## tetragonal magnesium indium telluride (MgIn2Te4) (I-42m)
r2SCAN results
atomic volume: 36.0 Å³/atom

## InGaAl2N4 (Pmm2)
HSE06 results
E_f: -0.82 eV atom⁻¹

## YInS2 (R-3m)
WC results
E_f: -1.45 eV atom⁻¹

## trigonal Ca3STe2 (P-3m1)
ωB97X results
calculated band gap: 6.53 eV

## monoclinic ordered Mg0.5Cd0.5Ge2 (P2/m)
mBEEF results
remark: doubtful: it includes the strain energy of another functional's geometry
mixing enthalpy with respect to R-3m MgGe2 and R-3m CdGe2: 9.097 meV per atom

## tetragonal NiCuAl2 (P4/mmm), keeping the NiPtAl2 lattice
PBEsol results
net spin moment: 0.00 Bohr magnetons per atom

## cubic magnesium hexafluorostannate (MgSnF6) (Fm-3m)
PBEsol results
atomic volume: 15.5 Å³/atom

## D03-ordered triiron aluminide, under biaxial strain of +3.6% in the (111) plane
PBEsol results
lowest ω_opt(Γ) (< 0 if imaginary): 175.3 cm^-1

## orthorhombic V2HfWS8 (Pmm2), keeping the V2TiWS8 lattice
HSE06+D3(BJ) results
net spin moment: 0.15 Bohr magnetons per atom

## tetragonal YCuNiP2 (I-4m2)
r2SCAN results
mean density of states in a window of roughly ±0.2 eV centred on EF: 0.465 states/eV per atom
ħω_p (directional average): 4.120 eV
basal-plane Drude plasma energy ħω_p: 3.536 eV
intraband plasma frequency ωp (E ∥ c): 5.091 eV
product of resistivity and electron mean free path, averaged over directions: 12.67 10⁻¹⁶ Ω m²
basal-plane ρλ: 19.85 10⁻¹⁶ Ω m²

## rhombohedral Sr2AuAl (R3m), keeping the Sr2PdAl lattice
r2SCAN results
mean density of states in a window of roughly ±0.2 eV centred on EF: 0.877 states/eV per atom
average vF: 3.652 10⁵ m/s
ħω_p (directional average): 3.741 eV
basal-plane Drude plasma energy ħω_p: 4.317 eV
product of resistivity and electron mean free path, averaged over directions: 18.07 10⁻¹⁶ Ω m²
basal-plane ρλ: 14.46 10⁻¹⁶ Ω m²

## wurtzite gallium phosphide, under biaxial strain of +1.5% in the (11-20) plane
PBEsol results
lowest ω_opt(Γ) (< 0 if imaginary): 76.64 cm^-1

## rhombohedral Ba2Rh2Zn (R-3m), biaxially strained by -2.4% in the (0001) plane, cell otherwise fixed
r²SCAN+SOC results
remark: doubtful
mean density of states in a window of roughly ±0.2 eV centred on EF: 0.701 states/eV per atom

## Zr2CrFe3 (R-3m)
r2SCAN results
remark: not the ground state; doubtful
net spin moment: 0.62 Bohr magnetons per atom

## tetragonal Sc2NbZn (P4/mmm), under biaxial strain of -2.4% in the (100) plane
PBEsol results
atomic volume: 18.3 Å³/atom

## Zr3MnO (Pm-3m), -3% uniaxial strain along [110], other dimensions held
r²SCAN+rVV10 results
net spin moment: 0.55 Bohr magnetons per atom

## wolframite indium tantalate, uniaxial [010] strain of +1%, laterally clamped
HISS results
calculated lowest direct band-gap energy E_dir: 6.376 eV

## SnGeTi2O6 (Pm)
r²SCAN+rVV10 results
E_f: -2.48 eV atom⁻¹

## cubic TiCo2Si (Fm-3m)
r2SCAN results
remark: without LO-TO splitting
highest optical phonon frequency at Γ: 328 cm^-1

## Ca2Zn2GeSn (P-6m2)
AM05+SOC results
mean density of states in a window of roughly ±0.2 eV centred on EF: 0.202 states/eV per atom

## tetragonal copper zinc germanium sulfide (Cu2ZnGeS4) (I-4), keeping the Cu2ZnSnS4 lattice
r2SCAN results
average distance from each atom to its closest neighbor: 2.319 Å
mean Ge-site bond distance (CN = 4): 2.293 Å

## Cs2BaCl2Br2 (I4/mmm)
mBEEF results
atomic volume: 47.1 Å³/atom

## Ca4H6BrCl (C2/m), +0.75% biaxial strain in the (010) plane
r2SCAN results
energy relative to the unstrained structure: 0.443 meV per atom
mean in-plane normal stress in the tension-positive convention: 0.639 GPa

## trigonal Sn2Sb2STe4 (P-3m1)
LDA results
remark: without LO-TO splitting
highest optical phonon frequency at Γ: 194 cm^-1